Computed values

Compound; Case; Functional; Remark; ETS relative to neutral site + NH3(g) [eV]
oxygen vacancy near the interface of silicon (001) with SiO2; 0.0 Å into the Si from interface 1, total charge 0, reaction: Si-Si + NH3 → Si-NH2 + H-Si; HSE06; "one path at one site in one model; the bonds that change differ from those named; may include a change elsewhere in the stack; more than one step, with one saddle converged; not checked against measurements"; 1.92